Task: estimate the ωB97M-V/C-PCM//B3LYP-D4 result for the aqueous cleavage of the Ge-Ge bond of GeH2(OH)-GeH3 (a cluster model of germanium) by water (3 further explicit waters, in pure water, direct path with no adduct) (remark: this method missed its lab check).
Answer: free energy of the pre-reaction complex with respect to the isolated reactants at 25 °C 17.0 kJ/mol, relative Gibbs free energy of transition state 1 at 25 °C (Ge–O bond making, Ge–Ge bond breaking and H transfer, separated reactants = 0) 151.6 kJ/mol, ΔG of the intermediate vs. separated reactants (bond broken, new group bound to the center, 25 °C) 145.8 kJ/mol and relative free energy of the product complex (PC) at 25 °C, with the sum of the isolated reactants set to zero 22.0 kJ/mol

Task: estimate the transition-state theory on r²SCAN+rVV10 result for tricarbonyl(trimethylenemethane)ruthenium adsorbed on a full inhibitor layer of 3-hexyne (bound by hexyne + H* → C6H11*; 2.7 per nm²) on amorphous TiO2 with 4.1 OH per nm² (1.46 nm² cell, gas at 10 Pa) (remark: not checked against measurements; one patch of a glass that a learned potential made; with estimated vibrations).
Answer: log10 of the equilibrium fractional coverage by the intact molecule at 250 °C, ignoring reactions -9.8

Task: estimate the r²SCAN+rVV10 result for the etch step (*O)2SiF2 + SF4(g) → (*O)SiF3 + *OSF3 (SF4 breaking the Si-O back bond; once the site has reacted with 1 HF) on α-cristobalite SiO2(101) slab terminated by 4.9 single Si–OH groups per nm² of surface (1.63 nm² surface cell).
Answer: ΔE_ZPE, adsorbed reactant to TS 0.01 eV, ZPE correction to the transition-state energy relative to the separated reactants 0.02 eV, ZPE correction to the reactant adsorption energy 0.02 eV and ΔE_ZPE for forming the product from the separated reactants 0.03 eV

Q: What does scalar-relativistic r²SCAN give for an isolated pair of neutral P and Xe atoms (lowest electronic state found, classical scattering by the repulsive part of the potential, by centre-of-mass energy) (remark: not checked against measurements)?
A: The cross section for momentum transfer at an energy of 100 eV is 4.72 Å², the cross section for momentum transfer at an energy of 300 eV is 2.71 Å², the cross section for momentum transfer at an energy of 1000 eV is 1.34 Å² and the cross section for momentum transfer at an energy of 3000 eV is 0.632 Å².

Task: estimate the r²SCAN+rVV10 result for initially bare Cu(111), after adsorbing 9.1 I per nm² (0.66 nm² cell) (remark: a rebuilt layer, which a real surface needn't reach; this method missed its lab check on level shifts).
Answer: surface work function 6.37 eV and ΔWF vs. unmodified surface 1.42 eV

Q: What does r²SCAN-D4//ωB97X-D3(BJ) give for the gas-phase ion-pair formation e⁻ + 2-C4F6 → CF3CC⁻ + CF3⁺ + e⁻ (parent molecule: hexafluoro-2-butyne) (remark: not checked against measurements)?
A: The reaction threshold energy from thermochemistry at 0 K is 10.28 eV.

Q: What does LAK give for A15 Mo3Sn in Pm-3n (relaxed using the r2SCAN functional)?
A: The average Fermi velocity is 5.99 ×10⁵ m/s.

Q: What does HSE06 give for Br_Se point defect in suspended monolayer 1T-ZrSe2 (remark: such sites, shapes and spins missed their lab check)?
A: The total magnetic moment (spin only) in charge state +1 is 0.0 μB, the nearest-neighbor Br–Zr distance in charge state +1 is 2.87 Å and the Bader (QTAIM) charge of the Br atom, q = +1 is -0.68 e.

Q: What does HSE06 (relaxed in HSE06) give for V_O defect in amorphous In-Ga-Zn oxide, In/Ga/Zn = 2/3/1 (number of atoms: 174, sample index: 4, Fermi level: CBM, reference: ½O2) (remark: a learned potential made the glass; not checked against measurements)?
A: The E_f at the most stable site (q = 0) is 2.57 eV.

Task: estimate the HSE06 on r²SCAN geometries result for an O atom (bonded to 4 Zn; 3.08 Å from the defect) at interstitial H (charge +1; as a hydroxyl; nearest metals Zn at 2.3 Å, Ga at 2.4 Å, Ga at 2.7 Å, Zn at 2.8 Å and Zn at 3.2 Å) in amorphous InGaZnO_x (In/Ga/Zn molar ratio 1/1/4) (remark: such values missed their lab check; a learned potential made the glass; includes a lasting rearrangement of the glass).
Answer: ¹⁷O NMR quadrupolar coupling parameter C_Q -2.69 MHz

Q: What does ωB97M-V/SMD//B3LYP-D4 give for the third intermediate in the aqueous cleavage of the Ge-O bond of GeCl3-OGeH3 (a cluster model of GeO2) by water (3 further explicit waters, in pure water, associative path; at this point: adduct)?
A: The Wiberg bond order (WBO) of the germanium–oxygen bond to the leaving group is 0.45, the intrinsic atomic orbital partial charge on the central germanium atom is 1.28 e and the leaving-oxygen IAO charge is -0.78 e.

Q: What does harmonic transition-state theory on RPBE//rev-vdW-DF2 give for the reaction Cu(hfac)(vtms)* → Cu(vtms)* + hfac* on Al-terminated θ-CuAl2(001) precovered with 15.9 Al per nm² (1.83 nm² cell, hfac: hexafluoroacetylacetonate, vtms: vinyltrimethylsilane, SiC5H12) (remark: the saddle has no imaginary mode on a rigid slab; the surface itself rearranges; may be too fast, as any rise to the separated fragments isn't counted)?
A: The log10 of the reactive uptake coefficient per gas-surface collision at T = 300 °C is -1.7.

Task: estimate the rev-vdW-DF2 result for the reaction MoH(EtCp)* → Mo(EtCp)* + H* on Mo(110) (remark: this method missed its lab check).
Answer: activation energy from the adsorbed reactant 0.54 eV

Task: estimate the r²SCAN+rVV10//rev-vdW-DF2 result for atomic N adsorbed on Rh(111) precovered with 6.0 NH per nm² (1.01 nm² cell) (remark: the same calculation in rev-vdW-DF2 missed its lab check on clean surfaces; the layer rearranges into a higher form than its reference, and a lower one may exist; the slab's lower magnetic state isn't used).
Answer: ΔE_f [NH3(g)/H2(g) reference] 0.96 eV and change in E_ads with respect to the pristine surface (positive = less strongly bound) 0.62 eV

Task: estimate the HSE06 result for a Si atom (bonded to 3 N at 1.81 to 1.83 Å and 1 Si at 2.44 Å; 1.8 Å from the defect's centre; 1.2 Å into the amorphous Si3N4 from the interface at the N face (000-1) of Al0.25Ga0.75N) at an N vacancy (charge -1; 1.8 Å into the amorphous Si3N4 from the interface at the N face (000-1) of Al0.25Ga0.75N) in a stack of Si3N4 on the polar faces of Al0.25Ga0.75N (remark: one small model of the interface).
Answer: ground-state intrinsic atomic orbital charge q_IAO of Si 0.97 e

Q: What does r²SCAN give for an O atom (bonded to 1 In, 1 Ga and 1 Zn; 3.05 Å from the defect) at interstitial H (charge +1; as a hydroxyl; nearest metals In at 2.6 Å, In at 2.8 Å, In at 2.9 Å, In at 3.0 Å and Ga at 3.1 Å) in amorphous InGaZnO_x (In/Ga/Zn molar ratio 2/2/1) (remark: not checked against measurements; a learned potential made the glass; without the cell's charged background, about 0.2 eV higher per unit of positive charge; with the core hole its sign may differ)?
A: The initial-state contribution to the O 1s binding energy shift from the average over O atoms in the defect-free film is 0.20 eV and the initial-state ΔBE(O 1s) vs. the same atom without the defect is 0.15 eV.